We ran ωB97M-V/SMD//B3LYP-D4 with no outer waters on the aqueous species In(NH3)2(OH)(H2O)3²⁺ (distorted coordination octahedron, total spin 0) and found that its lowest Wiberg bond order from In to ammonia is 0.37, its highest Wiberg bond order from In to ammonia is 0.38, its Wiberg index for the indium–hydroxide bond is 0.58 and its indium–water Wiberg bond order (WBO) is 0.26.